PET-OMAD-S (machine-learned potential) gives Ga2GeSe (space group I-42d, no. 122) a lowest optical phonon at the zone centre (negative if imaginary) of 62.26 cm⁻¹.

SevenNet-l3i5 (machine-learned potential) gives Sr2AgZn (space group P4/mmm, no. 123) a lowest optical phonon at the zone centre (negative if imaginary) of 57.10 cm⁻¹.

DFT-PBEsol gives Sr2AuCu (space group P21/m, no. 11) a lowest optical phonon at the zone centre (negative if imaginary) of 47.63 cm⁻¹.

MACE-MPA-0 (machine-learned potential) predicts that Ta2TiO6 (space group P42/mnm, no. 136) has a lowest optical phonon at the zone centre (negative if imaginary) of 61.61 cm⁻¹.

PET-MAD-S 1.6 (machine-learned potential) gives Sr6SiSn2 (space group P-62m, no. 189) a lowest optical phonon at the zone centre (negative if imaginary) of 61.43 cm⁻¹.

PET-OMat-S (machine-learned potential) predicts that Ag4Zn5 (space group I4/mmm, no. 139) has a lowest optical phonon at the zone centre (negative if imaginary) of 72.73 cm⁻¹.

SevenNet-0 (machine-learned potential) gives NbIrCo (space group P63/mmc) a lowest optical phonon at the zone centre (negative if imaginary) of -70.07 cm⁻¹.

rVV10 predicts that LaBrI2 (space group Cmcm) has a lowest optical phonon at the zone centre (negative if imaginary) of 47.45 cm⁻¹.

DFT-PBEsol gives In3GaAl2N6 (space group C2, no. 5) a lowest optical phonon at the zone centre (negative if imaginary) of 121.7 cm⁻¹.

Stillinger-Weber (force field) gives HgZn2S3 (space group R3m) a lowest optical phonon at the zone centre (negative if imaginary) of 56.34 cm⁻¹.

PET-OMat-S (machine-learned potential) predicts that MgSc2Co (space group P4/mmm, no. 123) has a lowest optical phonon at the zone centre (negative if imaginary) of 128.5 cm⁻¹.

DFT-PBEsol gives InSbO3 (space group R3m, no. 160) a lowest optical phonon at the zone centre (negative if imaginary) of 128.7 cm⁻¹, a mean electronic relative permittivity of 4.475, a long-wavelength refractive index (mean over directions) of 2.115 and a birefringence (extraordinary less ordinary index) of -0.077.

DFT-PBEsol gives Mg3IrAu2 (space group P4/mmm) a lowest optical phonon at the zone centre (negative if imaginary) of 61.37 cm⁻¹.

rigid-ion Morse (force field) predicts that Ni2Ge3O8 (space group C2/m, no. 12) has a lowest optical phonon at the zone centre (negative if imaginary) of 157.8 cm⁻¹.

DFT-PBEsol predicts that BaAgBiS3 (space group P21/m, no. 11) has a lowest optical phonon at the zone centre (negative if imaginary) of 37.50 cm⁻¹.

PET-OMAD-S (machine-learned potential) gives Mg3AuAg2 (space group P4/mmm) a lowest optical phonon at the zone centre (negative if imaginary) of 67.97 cm⁻¹.

PET-OMat-S (machine-learned potential) predicts that Ca2VO4 (space group Pbam, no. 55) has a lowest optical phonon at the zone centre (negative if imaginary) of 82.10 cm⁻¹.

PET-OMAD-S+D3(BJ) (machine-learned potential) gives GaAl2AsSb2 (space group I-4m2, no. 119) a lowest optical phonon at the zone centre (negative if imaginary) of 53.73 cm⁻¹.

DFT-PBEsol gives Rh2Au3Zn4 (space group P-3m1, no. 164) a lowest optical phonon at the zone centre (negative if imaginary) of 55.98 cm⁻¹.

DFT-PBEsol predicts that HfTiZnGa (space group I-4m2) has a lowest optical phonon at the zone centre (negative if imaginary) of 155.5 cm⁻¹.

DFT-PBEsol gives LaNi4Si2 (space group I4/mcm, no. 140) a lowest optical phonon at the zone centre (negative if imaginary) of 47.80 cm⁻¹.

DFT-PBEsol gives V7Co6 (space group R-3m, no. 166) a lowest optical phonon at the zone centre (negative if imaginary) of 106.1 cm⁻¹.

DFT-PBEsol predicts that SrTiSb2 (space group R-3m, no. 166) has a lowest optical phonon at the zone centre (negative if imaginary) of 108.9 cm⁻¹.

DFT-PBEsol predicts that CaMg4Pd2 (space group P42/mnm, no. 136) has a lowest optical phonon at the zone centre (negative if imaginary) of 55.53 cm⁻¹.

EAM (force field) predicts that FeNi2 (space group P-62m, no. 189) has a lowest optical phonon at the zone centre (negative if imaginary) of -99.31 cm⁻¹.

DFT-PBEsol gives V4GeSiN2 (space group P-6m2, no. 187) a lowest optical phonon at the zone centre (negative if imaginary) of 110.2 cm⁻¹.

PET-OMat-S (machine-learned potential) gives NiGaF6 (space group R-3) a lowest optical phonon at the zone centre (negative if imaginary) of 139.8 cm⁻¹.

MACE-MPA-0 (machine-learned potential) predicts that IrNi2Sb6 (space group P-31m, no. 162) has a lowest optical phonon at the zone centre (negative if imaginary) of 70.13 cm⁻¹.

DFT-PBEsol predicts that MgAu2ZnAl (space group P3m1, no. 156) has a lowest optical phonon at the zone centre (negative if imaginary) of 70.74 cm⁻¹.

PET-OMAD-S (machine-learned potential) gives VPdS2 (space group P-6m2, no. 187) a lowest optical phonon at the zone centre (negative if imaginary) of 100.0 cm⁻¹.

rVV10 predicts that Pd2SeS3 (space group Pc, no. 7) has a lowest optical phonon at the zone centre (negative if imaginary) of 27.78 cm⁻¹.

PET-OMat-S (machine-learned potential) gives HfCo4As2 (space group P42/mnm, no. 136) a lowest optical phonon at the zone centre (negative if imaginary) of 65.55 cm⁻¹.